Simulation summary

With PET-MAD corrected by r2SCAN, by classical dynamics, we obtain for WNa3O4Cl (P4/nmm, tetragonal) (remark: an upper limit) a log₁₀ of the sodium self-diffusion coefficient (or its upper limit) from molecular dynamics with a DFT-corrected interatomic potential at 600 K with 2% of Na sites vacant of -7.41 cm²/s and a base-10 logarithm of the partial ionic conductivity of sodium at 600 K with 2% of Na sites unoccupied (value or upper bound) of -2.58 log₁₀ of S/cm.
Calculations on Er3Sm2Na3Cl18 (P-6, hexagonal) (element: Na, temperature: 600, vacancies: 2) with PET-OMat corrected by r2SCAN+rVV10, by classical dynamics (remark: an upper limit) yield a log₁₀ of the sodium self-diffusion coefficient (or its upper limit) from molecular dynamics with a DFT-corrected interatomic potential at 600 K with 2% of Na sites vacant of -4.91 cm²/s and a base-10 logarithm of the partial ionic conductivity of sodium at 600 K with 2% of Na sites unoccupied (value or upper bound) of -0.16 log₁₀ of S/cm.
Calculations on ErSrNaF6 (P3, trigonal) (element: Na, temperature: 600, vacancies: 2) with PET-OMat corrected by r2SCAN, by classical dynamics (remark: perhaps an upper limit) yield a log₁₀ of the sodium self-diffusion coefficient (or its upper limit) from molecular dynamics with a DFT-corrected interatomic potential at 600 K with 2% of Na sites vacant of -5.87 cm²/s.
Calculations on AlNa2KH6 (R3, rhombohedral) (element: Na, temperature: 600, vacancies: 2) with PET-MAD corrected by r2SCAN, by classical dynamics (remark: an upper limit) yield a log₁₀ of the sodium self-diffusion coefficient (or its upper limit) from molecular dynamics with a DFT-corrected interatomic potential at 600 K with 2% of Na sites vacant of -6.76 cm²/s and a base-10 logarithm of the partial ionic conductivity of sodium at 600 K with 2% of Na sites unoccupied (value or upper bound) of -1.84 log₁₀ of S/cm.
With PET-MAD corrected by r2SCAN, by classical dynamics, we obtain for AlMgNaF6 (Imma, orthorhombic) (element: Na, temperature: 600, vacancies: 2) a log₁₀ of the sodium self-diffusion coefficient (or its upper limit) from molecular dynamics with a DFT-corrected interatomic potential at 600 K with 2% of Na sites vacant of -5.86 cm²/s, a base-10 logarithm of the partial ionic conductivity of sodium at 600 K with 2% of Na sites unoccupied (value or upper bound) of -1.06 log₁₀ of S/cm and a Na diffusion activation energy E_a (2% of Na sites vacant, MD with a DFT-corrected MLIP) of 0.40 eV.
Calculations on ErNa3Cl6 (C2/m, monoclinic) (element: Na, temperature: 600, vacancies: 2) with PET-OMat corrected by r2SCAN, by classical dynamics yield a log₁₀ of the sodium self-diffusion coefficient (or its upper limit) from molecular dynamics with a DFT-corrected interatomic potential at 600 K with 2% of Na sites vacant of -5.33 cm²/s and a log₁₀ σ_Na (ionic, 600 K, 2% of Na sites vacant, MD with DFT-corrected potential, value or upper limit) of -0.57 S/cm.
With PET-MAD corrected by r2SCAN+rVV10, by classical dynamics, we obtain for Na3YCl6 (Fddd) (element: Na, temperature: 600, vacancies: 2) a log₁₀ of the sodium self-diffusion coefficient (or its upper limit) from molecular dynamics with a DFT-corrected interatomic potential at 600 K with 2% of Na sites vacant of -5.89 cm²/s and a base-10 logarithm of the partial ionic conductivity of sodium at 600 K with 2% of Na sites unoccupied (value or upper bound) of -1.25 log₁₀ of S/cm.
Calculations on ScCaNaBr6 (Fdd2, orthorhombic) (element: Na, temperature: 600, vacancies: 2) with PET-MAD corrected by r2SCAN+rVV10, by classical dynamics (remark: an upper limit) yield a log₁₀ of the sodium self-diffusion coefficient (or its upper limit) from molecular dynamics with a DFT-corrected interatomic potential at 600 K with 2% of Na sites vacant of -5.44 cm²/s and a base-10 logarithm of the partial ionic conductivity of sodium at 600 K with 2% of Na sites unoccupied (value or upper bound) of -1.13 log₁₀ of S/cm.